Formula & Symmetry & Functional & Remark & Formation energy [eV per atom] & measured \\
\hline
ScTaO4 & I-4m2, tetragonal & HSE06 & - & -3.34 & - \\
Ni2SeO & Fmmm, orthorhombic & r²SCAN & - & -0.35 & - \\
LaTi2Ga4 & I4/mmm, tetragonal & SCAN & doubtful: it includes the strain energy of another functional's geometry & -0.57 & - \\
HfPt2B2 & I4/mmm, tetragonal & HSE06 & - & -0.67 & - \\
Ta2MoN3 & R32, rhombohedral & PET-MAD-S 1.6 (machine-learned potential) & - & -1.05 & - \\
SiP & R3m, rhombohedral & RPA@r2SCAN & - & -0.17 & SiP (Cmc21): formation enthalpy -15 kcal/mol \\
NaIH6 & R-3m & HSE06 & - & 0.82 & - \\
LuAg2GaS4 & I-4, tetragonal & HSE06 & - & -0.98 & - \\
VW2C2N & Amm2 & SOGGA & - & -0.52 & - \\
PbCd2ZnSe4 & Pm, monoclinic & SCAN & doubtful: it includes the strain energy of another functional's geometry & -0.58 & - \\
Fr5HCl4 & I4/m, tetragonal & PBEsol & - & -1.56 & - \\
BaRaCaSeO6 & F-43m, cubic & r²SCAN & - & -2.33 & - \\
TaW2S2Se4 & P3m1, trigonal & vdW-DF3-opt1 & - & -0.61 & - \\
LaAgZn2 & R3m & r²SCAN & - & -0.25 & - \\
ZrWGe & P-62m, hexagonal & PBEsol & - & -0.42 & - \\
Y2SnC & R-3m, rhombohedral & HSE06 & - & -0.68 & - \\
ordered Sb2S2.5Te0.5 & C2/m, monoclinic & PET-OMAD-S (machine-learned potential) & - & -0.17 & - \\
La5YO9 & P3m1, trigonal & PBEsol & - & -3.47 & - \\
InGa6P7 & R3m, rhombohedral & PBEsol & - & -0.36 & - \\
beta-MoNi4 & - & r2SCAN+rVV10 & - & -0.04 & - \\
NbRuIrCu & Pmmm & LDA & doubtful: it includes the strain energy of another functional's geometry & -0.20 & - \\
K3TeO4Cl & P-43m, cubic & r²SCAN & - & -1.68 & - \\
PdNi2Tl & P4/mmm, tetragonal & HSE06 & doubtful & -0.12 & - \\
InSnSb & P6_3mc, hexagonal & rSCAN & - & 0.01 & - \\
HfAuAl & P6_3/mmc, hexagonal & AM05 & doubtful: it includes the strain energy of another functional's geometry & -0.55 & - \\
ordered Ge0.875Sn0.125 & Cm, monoclinic & PBEsol & - & 0.03 & - \\
HfCo4Pt & F-43m, cubic & RPA@PBEsol & doubtful: it includes the strain energy of another functional's geometry & -0.37 & - \\
HgGaAlTe3Se & P1, triclinic & r²SCAN & - & -0.49 & - \\
MoB2 & P6_3/mmc, hexagonal & PBEsol & - & -0.49 & MoB2 (phase not stated): formation enthalpy -23 kcal/mol (298 K) \\
TiW & P4/nmm, tetragonal & HSE06 & doubtful: it includes the strain energy of another functional's geometry & 0.05 & - \\
TiNiCuAl & F-43m, cubic & SCAN+rVV10 & - & -0.58 & - \\
CsRb3Au2Bi2 & Pm & r²SCAN & - & -0.53 & - \\